Calculated properties

harmonic transition-state theory on rev-vdW-DF2 run on the reaction Ru(CH2CHCH2)2(cod)* → Ru(CH2CHCH2)(CH2CCH2)(cod)* + H* on Ru(0001) precovered with 7.5 CO per nm², 1.59 nm² cell, cod: 1,5-cyclooctadiene (remark: this method missed its lab check on clean surfaces' barriers; any barrier to entering the layer is left out; may be too fast, as any rise to the separated fragments isn't counted) finished: log10 of the reaction probability per collision from the gas (300 °C, if the layer doesn't block it) = 0.0